r²SCAN gives AuCa2P (space group Fm-3m, #225) a calculated E_gap of 0.56 eV.
HSE predicts that Cu2AgF8 (space group I222, #23) has a calculated E_gap of 2.21 eV.